Computed values

| Formula | System | Method | Remark | Result |
|---|---|---|---|---|
| wurtzite Al0.83Sc0.17N with charge-compensating vacancies on 4.17% of cation sites and 4.17% of N sites | stress-free, one quasi-random Al38Sc8N46 cell, lowest unconstrained path found for polarization reversal in 48 formula units | HSE06 on r²SCAN+rVV10 geometries | - | calculated bandgap energy (at the transition state) 2.92 eV |
| Al vacancy on Al-terminated L12 Al3Lu(110) | ideal cut, lowest-energy termination | RPBE | the same calculation in r2SCAN missed its lab check on pure metals' adatoms; this ideal face wouldn't be stable in equilibrium | energy barrier to migration parallel to [001] 0.60 eV; ΔEf + ΔEm for diffusive transport along [001], stoichiometric crystal at 300 °C 0.76 eV; energy barrier for migration parallel to [001] from the lowest metastable minimum on the path 0.49 eV |
| α-aluminum oxide | carbon-for-oxygen substitution neighboring a nitrogen-for-oxygen substitution, charge +3, atom: Al with 4 O at 1.74 to 1.96 Å, 1 N at 1.99 Å and 1 C at 2.22 Å, 2.0 Å from the defect | PBEsol ΔSCF on r²SCAN geometries | such values missed their lab check, which had only other elements | Al 2p core-level shift relative to the perfect crystal 1.50 eV |
| a free-standing (101) film of 8 cation layers cut from polar orthorhombic (Pca21) ZrO2 | polar axis c, with 3 × (O added as a peroxide) on each face per 37 Å² cell | r²SCAN+rVV10 | not checked against measurements | polar displacement at the film centre normalised to bulk, projected on the bulk polarisation direction 56 %; magnitude of the in-plane cation–anion polar displacement at the film center 0.145 angstrom; polar displacement of cations relative to anions at the film center, toward the positive surface 0.085 angstrom |